- underdense amorphous InGaZnO4 of density 5.53 g/cm³, O atom (bonded to 1 In, 1 Ga and 1 Zn; to 1 In, 2 Ga and 1 Zn without the defect; 2.77 Å from the defect) at an O vacancy (charge 0; the missing O was bonded to 1 In, 1 Ga and 1 Zn; nearest metals Ga at 1.6 Å, In at 1.8 Å, Zn at 1.9 Å, Zn at 3.1 Å and Zn at 3.1 Å): LAK on r2SCAN geometries (remark: such values missed their lab check; a learned potential made the glass; includes a lasting rearrangement of the glass) C_Q(¹⁷O) 4.24 MHz